| Compound | Symmetry | Case | Theory | Remark | Result |
|---|---|---|---|---|---|
| ScRh6C2S2 | Pm | +1% biaxial strain in the (100) plane | PBE | - | density of states within about 0.4 eV of the Fermi level 0.631 states/eV per atom; energy relative to the unstrained cell 1.369 meV/atom; mean in-plane stress, positive in tension 1.388 GPa |
| ScNi6AsP3 | P-6, No. 174 | keeping the ScRh6AsP3 lattice | PBEsol | - | density of states within about 0.4 eV of the Fermi level 0.708 states/eV per atom |
| Ni8Ge3Si5 | Cm, No. 8 | uniaxial strain ∥ [010]: -0.8% | PBEsol | - | density of states within about 0.4 eV of the Fermi level 0.288 states/eV per atom; energy relative to the unstrained cell 0.320 meV/atom; uniaxial stress, positive in tension -0.897 GPa |
| Ta3AlC2 MAX phase | - | +2% biaxial strain in (0001), no Poisson relaxation | RPBE | - | density of states within about 0.4 eV of the Fermi level 0.260 states/eV per atom |
| Au3Cu5Sb8 | P-3m1 | - | r2SCAN | - | density of states within about 0.4 eV of the Fermi level 0.417 states/eV per atom |
| AuAlSb4O12 | P2/m, No. 10 | +1.6% biaxial strain in (010), no Poisson relaxation | r2SCAN | doubtful | density of states within about 0.4 eV of the Fermi level 0.090 states/eV per atom |
| IrMn | P4/mmm, No. 123 | (001) biaxial strain, ε = +2.4% | PBE | - | density of states within about 0.4 eV of the Fermi level 1.004 states/eV per atom; largest spin moment on one atom 2.378 μB |
| MoFeNi2P2 | Amm2, No. 38 | (001) biaxial strain, ε = -2% | PBEsol | - | density of states within about 0.4 eV of the Fermi level 0.664 states/eV per atom; spin polarisation near the Fermi level -29.15 %; largest spin moment on one atom 1.562 μB; energy relative to the unstrained cell 10.45 meV/atom; mean in-plane stress, positive in tension -7.337 GPa |
| Ti7C2N5 | C2/m | C2/m order with 48% unlike pairs | optB88-vdW | - | density of states within about 0.4 eV of the Fermi level 0.354 states/eV per atom |
| Au2CuInSn4 | Pmn21 | at 0.5 GPa | LDA | - | density of states within about 0.4 eV of the Fermi level 0.386 states/eV per atom |
| Na5LiSe6 | P-62m, No. 189 | uniaxial strain ∥ [001]: -0.8% | PBEsol | - | density of states within about 0.4 eV of the Fermi level 0.288 states/eV per atom; energy relative to the unstrained cell 0.203 meV/atom; uniaxial stress, positive in tension -0.292 GPa |
| Ti3O | P312, No. 149 | (0001) biaxial strain, ε = -1% | GFN1-xTB (tight binding) | - | density of states within about 0.4 eV of the Fermi level 2.566 states/eV per atom |
| PbTaCSn | P3m1 | - | r2SCAN | - | density of states within about 0.4 eV of the Fermi level 0.513 states/eV per atom |
| BiGaSe2Te | P3m1, No. 156 | - | r2SCAN+D3(BJ) | - | density of states within about 0.4 eV of the Fermi level 0.195 states/eV per atom |
| tantalum monocarbide (TaC) | P63mc, No. 186 | - | PBE | - | density of states within about 0.4 eV of the Fermi level 0.377 states/eV per atom |
| Fe2PtPd9 | P4/mmm, No. 123 | - | PBEsol | - | density of states within about 0.4 eV of the Fermi level 0.995 states/eV per atom; spin polarisation near the Fermi level -26.18 %; largest spin moment on one atom 3.220 μB |
| Bi3TiAl2O9 | P4/mmm, No. 123 | external pressure of 12 GPa | r2SCAN | - | density of states within about 0.4 eV of the Fermi level 0.181 states/eV per atom |
| TaPI | P3m1, No. 156 | - | r2SCAN+rVV10 | doubtful | density of states within about 0.4 eV of the Fermi level 0.487 states/eV per atom |
| Co8Ge5Si3 | R3 | at 3 GPa | PBE | - | density of states within about 0.4 eV of the Fermi level 0.448 states/eV per atom |
| W3ReSe2Te6 | Pm, No. 6 | - | r2SCAN | - | density of states within about 0.4 eV of the Fermi level 0.299 states/eV per atom |
| AlP2N3 | P-6m2, No. 187 | - | PBE+D3(BJ) | - | density of states within about 0.4 eV of the Fermi level 0.294 states/eV per atom |
| Hf4Co7Ge6 | Im-3m, No. 229 | - | LDA | doubtful: the average over energy may be far from the value at the Fermi level itself, and can even change the other way | density of states within about 0.4 eV of the Fermi level 0.455 states/eV per atom |
| lautite (CuAsS) | - | +2.25% biaxial strain in (001), no Poisson relaxation | vdW-DF-cx | - | density of states within about 0.4 eV of the Fermi level 0.088 states/eV per atom |
| Sn6S | P-31c, No. 163 | - | LDA | doubtful | density of states within about 0.4 eV of the Fermi level 0.503 states/eV per atom |